Simulation summary

Compound  Symmetry  Functional  Calculated band gap E_g [eV]
Pb1 Sn1 Te2  R-3m  hybrid DFT (HSE06)  0.66
AgHg2InS4  I-42m  hybrid DFT (HSE06)  0.87
KFeO2  I-42d  DFT (r2SCAN)  2.54
PbTi2O5  C2  DFT (r2SCAN)  2.68